Computed values

| formula | case | theory | remark | barrier height referenced to the adsorbed state [eV] | ΔETS with reactants at infinite separation as reference [eV] | reverse barrier height with respect to the products in their adsorbed state [eV] | overall kinetic barrier for reaction and desorption (largest cumulative climb between any state and a later one) [eV] |
|---|---|---|---|---|---|---|---|
| α-cristobalite SiO2(101) with 4.9 single silanols per nm² | reaction O-H* + SbI3 → O-SbI2* + HI (first ligand exchange), 1.63 nm² cell | ωB97M-V//r2SCAN+rVV10 with a CCSD(T) cluster correction | r2SCAN+rVV10 missed its lab check on barriers; a higher saddle may lie on the way | 1.22 | 0.40 | 0.36 | 1.22 |